tetragonal Cs₅CuO₂Te in P4/mmm, tetragonal, under an applied pressure of 1.5 GPa
functional: r2SCAN meta-GGA
remark: doubtful
total (electronic + ionic) dielectric constant: 9.2

monoclinic OS₃Si₂ in C2, monoclinic
functional: GAM
total (electronic + ionic) dielectric constant: 6.3

LuAlB2O6 in R-3
functional: DFT (PBEsol)
total (electronic + ionic) dielectric constant: 11.4

InGa2Al2N5 in R3m
functional: DFT (PBEsol)
remark: doubtful
total (electronic + ionic) dielectric constant: 10.5

monoclinic O₈Sc₃Y in Cm, monoclinic, ε_biax = -1.6% in the (010) plane
functional: r2SCAN meta-GGA
total (electronic + ionic) dielectric constant: 12.6

tetragonal CdSSeZn in P-4m2, tetragonal
functional: N12
remark: doubtful
total (electronic + ionic) dielectric constant: 10.1

rhombohedral Ga₅In₂P₇ in R3m, rhombohedral
functional: DFT (PBEsol)
remark: doubtful
total (electronic + ionic) dielectric constant: 13.3

monoclinic Ag₂Al₃CuO₆ in C2/m, monoclinic
functional: DFT (PBEsol)
total (electronic + ionic) dielectric constant: 10.3